{"compound": "LiZn2FeTe4", "space_group": "I-42m", "method": "HSE06", "computed bandgap energy [eV]": 1.35}
{"compound": "Pt3O4", "space_group": "Cmmm", "method": "r2SCAN", "computed bandgap energy [eV]": 0.00}
{"compound": "Ga4AlAs5", "space_group": "R3m", "method": "HSE06", "computed bandgap energy [eV]": 1.51, "lab value": "Al0.2Ga0.8As (alloy, F-43m): band gap 1.7 eV (film, host layers of quantum well solar cell)"}
{"compound": "TaCr2C2P", "space_group": "P63/mmc", "method": "PBEsol", "computed bandgap energy [eV]": 0.00}